{"compound": "complex of one oxygen vacancy and 2 chlorine atoms near the a-SiO₂/a-InGaZnO₄ interface", "system": "a-InGaZnO₄ side of interface 1, d = 0.8 Å", "method": "HSE06", "remark": "one site in one model; a lower structure may be missing; includes a wider rearrangement of the stack; its depth differs with its charge; not checked against measurements", "binding energy (positive if bound) relative to 2 free Cl atoms (charge +2 before and after) [eV]": 1.66, "binding energy (positive if bound) relative to 2 free Cl atoms (Fermi level at the VBM of amorphous InGaZnO4) [eV]": 1.66}